At the r2SCAN+rVV10 level, a surface Si atom (bonded to 3 Ge, and to O of the adsorbate; 2.7 Å below the adsorbate-free surface's top heavy atom) beside reacted N2O (split into N2 (with no bond to the surface) and O (on Si)) on Si₀.₅Ge₀.₅(100) passivated with OH on the Si end and H on the Ge end of every dimer, switching sides from one dimer to the next in the row (coverage 0.82 × 10¹⁴ cm⁻²) (remark: one random arrangement of the alloy; other products may be lower) shows a minimum bond distance r_min(Si–Ge) of 2.37 Å, a maximum bond distance r_max(Si–Ge) of 2.40 Å and a bond length between surface Si and adsorbate O of 1.65 Å.